Simulation summary

When K2WOCl5 [I4mm] is calculated with HSE06 hybrid DFT, the computed bandgap is 0.0 eV. We ran HSEsol on YHfRu2 [P4/mmm] and found that its density of states within about 0.4 eV of the Fermi energy is 0.325 states/eV per atom.